| Formula | Symmetry | Functional | Remark | Result |
|---|---|---|---|---|
| La$_{6}$P$_{2}$TeSe$_{3}$ | C2/m, No. 12 | r2SCAN+rVV10 | - | absorption of a small sphere in water (400 to 700 nm) 9.8 μm²/μm³; absorption of a small sphere in water (700 to 1350 nm) 27 μm²/μm³ |
| AuScSnS$_{3}$ | Cmcm, No. 63 | DFT (r2SCAN) | - | hole mass (along b) 0.19 m_e; hole mass (along a) 0.61 m_e; hole mass (along c) 2.5 m_e |
| FeSbO$_{4}$ | Cmmm, No. 65 | DFT (r2SCAN) | - | mean spins with what they induce (Fe) 4.91 μB |
| TaPtTe$_{5}$ | Cmcm, No. 63 | r2SCAN+rVV10 | - | shear modulus 18.7 GPa; Young's modulus 48.1 GPa; Poisson ratio 0.28; density 8.52 g/cm³; hydrostatic bulk modulus 29.3 GPa; universal anisotropy index 6.7 |
| Ce(HPO$_{3}$)$_{2}$ | P$\bar{3}$m1, No. 164 | r2SCAN+rVV10 | - | elastic constant (C11) 121 GPa; elastic constant (C12) 48.0 GPa; elastic constant (C13) 21.4 GPa; elastic constant (C33) 21.6 GPa; elastic constant (C44) 9.5 GPa; elastic constant (C14) 7.4 GPa |
| K$_{3}$Mg$_{2}$Br$_{7}$ | Cmmm, No. 65 | hybrid DFT (HSE06) | - | calculated least direct gap 4.75 eV; calculated band gap with spin-orbit coupling 4.43 eV |
| SrAg5Ga7 | Imm2 | DFT (r2SCAN) | - | states at the Fermi level 0.27 per eV per atom |
| Ba$_{2}$Au$_{6}$Ge | P$\bar{3}$m1, No. 164 | DFT (r2SCAN) | - | nearest neighbours (Au–Ge) 2.75 Å; nearest neighbours (Ba–Au) 3.33 Å |
| TiGeSe4 | Cmc21 | r2SCAN+rVV10 | - | gap slope with pressure -47.0 meV/GPa; calculated gap slope with log volume 1.30 eV; calculated least direct gap slope with log volume 1.53 eV; hydrostatic bulk modulus 27.7 GPa |
| SrBi$_{2}$F$_{11}$ | Ibam, No. 72 | hybrid DFT (HSE06) | - | calculated band gap with spin-orbit coupling 0.00 eV |
| Sr$_{2}$CaPt$_{2}$ | Immm, No. 71 | DFT (r2SCAN) | - | plasma frequency 3.30 eV; rms Fermi velocity 5.75 ×10⁵ m/s; resistivity times mean free path 26.9 ×10⁻¹⁶ Ω m²; lowest plasma frequency 2.74 eV; highest plasma frequency 4.09 eV; resistivity times mean free path along best axis 17.7 ×10⁻¹⁶ Ω m² |
| TiPd$_{5}$Ge | P4/mmm, No. 123 | DFT (r2SCAN) | - | field gradient Vzz (Ti) 0.11 ×10²¹ V/m²; field gradient's asymmetry (Ti) 0.00; quadrupole coupling size (Ti) 0.645 MHz; highest NQR line (Ti) 0.138 MHz; field gradient Vzz (Ge) 0.39 ×10²¹ V/m²; field gradient's asymmetry (Ge) 0.00 |
| C15 TmIr$_{2}$ | - | DFT (r2SCAN) | - | permittivity at 633 nm (ε1) -3.9; permittivity at 633 nm (ε2) 40 |
| CsDyS$_{2}$ | R$\bar{3}$m, No. 166 | r2SCAN+rVV10 shifted to the HSE06 gap | - | refractive index at long wavelengths 2.17; electronic permittivity 4.73; refractive index at 589 nm 2.27; birefringence at long wavelengths 0.055; birefringence at 589 nm 0.068; Abbe number 16 |
| Ni$_{9}$SbAs$_{2}$ | P4/mmm, No. 123 | DFT (r2SCAN) | - | net spin moment (with spin-orbit coupling) 3.44 μB per formula unit |
| Y3AlS6 | Cmc21 | DFT (r2SCAN) | - | elastic constant (C11) 140 GPa; elastic constant (C12) 37.6 GPa; elastic constant (C13) 44.6 GPa; elastic constant (C22) 115 GPa; elastic constant (C23) 36.0 GPa; elastic constant (C33) 143 GPa |
| ScZrFeCu | F$\bar{4}$3m, No. 216 | DFT (r2SCAN) | - | nearest neighbours (Sc–Cu) 2.78 Å; nearest neighbours (Sc–Fe) 2.78 Å; nearest neighbours (Zr–Fe) 2.78 Å |
| Sr$_{2}$Pd$_{6}$Ge | Fm$\bar{3}$m, No. 225 | DFT (r2SCAN) | - | states at the Fermi level per eV per atom of its element (Sr 4d) 0.12; states at the Fermi level per eV per atom of its element (Pd 4d) 0.24; states at the Fermi level per eV per atom of its element (Ge 4s) 0.008; states at the Fermi level per eV per atom of its element (Ge 4p) 0.80 |
| TlCuMnS₃ | P2₁/m, no. 11 | DFT (r2SCAN) | - | net magnetic moment 0.5 μB per atom |
| Li$_{2}$YUF$_{8}$ | I$\bar{4}$, No. 82 | r2SCAN+U | - | volume 13 Å³ per atom |
| Cr$_{2}$CoB$_{2}$ | Cmmm, No. 65 | DFT (r2SCAN) | - | interband ε2 (3 eV) 18; interband ε2 (5 eV) 11 |
| Ca$_{2}$AgAl$_{7}$ | P4mm, No. 99 | DFT (r2SCAN) | - | formation energy -0.3 eV per atom |
| Mo₂TcSe₄ | P1̄, no. 2 | DFT (r2SCAN) | - | mean Bader basin volume (Mo) 13.5 Å³; mean Bader basin volume (Tc) 14.4 Å³; mean Bader basin volume (Se) 28.2 Å³ |
| HfTi5Fe6 | Cmmm | DFT (r2SCAN) | metallic, and in good metals electrons carry most of the heat | bulk over shear modulus 1.79; longitudinal sound speed 6.64 km/s; transverse sound speed 3.76 km/s; mean sound speed 4.18 km/s; Debye temperature 527 K; minimum lattice thermal conductivity 1.4 W/(m K) |
| Ba$_{4}$LaPt$_{3}$O$_{12}$ | C2/m, No. 12 | DFT (r2SCAN) | - | log moment slope with log volume 0.33; hydrostatic bulk modulus 100 GPa |
| Ba3FeSbO7 | I4mm | r2SCAN+U | - | distance to the next valence band of its spin 0.49 eV |
| MnInF$_{5}$ | C2/c, No. 15 | r2SCAN+U | - | mean electron effective mass 0.54 electron masses |
| TaNi9As2 | P4/mmm | DFT (r2SCAN) | - | magnetisation 0.16 T; spin polarisation at Fermi level 11 % |
| C$_{18}$H$_{19}$NO$_{2}$ | P$\bar{1}$, No. 2 | r2SCAN+rVV10 | - | mean Bader basin volume (C) 10.0 Å³; mean Bader basin volume (H) 6.7 Å³; mean Bader basin volume (O) 18.8 Å³; mean Bader basin volume (N) 10.9 Å³ |
| Ba$_{4}$ZnAl$_{3}$ | Pmm2, No. 25 | DFT (r2SCAN) | - | states at the Fermi level 0.77 per eV per atom |
| Rb3AgCu2Cl8 | C2/m | r2SCAN+U+rVV10 | - | energy above hull 54 meV/atom; density 3.34 g/cm³ |
| C$_{14}$H$_{24}$Cu$_{2}$O$_{18}$ | P$\bar{1}$, No. 2 | r2SCAN+rVV10 | - | elastic constant (C45) 3.2 GPa; elastic constant (C46) -0.3 GPa; elastic constant (C56) 2.1 GPa |